Computed values

formula & space group & case & functional & conduction band minimum below the vacuum level [eV] \\
\hline
La5V2O12 & C2 & (100) surface, ending in 2 La over 4 O, from the bulk band edges & r2SCAN+U & 1.13 \\
AgCd$_2$GaS$_4$ & I$\bar{4}$2m & (001) surface, outermost layer a half-occupied layer of Cd, subsurface 2 S, from the bulk band edges & hybrid DFT (HSE06) & 3.93 \\
HfTiO4 & I-4m2 & (100) surface, ending in HfTiO4 over HfTiO4, from the bulk band edges & DFT (r2SCAN) & 4.25 \\
AgCuAl$_2$Te$_4$ & I$\bar{4}$ & (101) surface, outermost layer Te, subsurface Al, from the bulk band edges & r2SCAN+rVV10 & 3.59 \\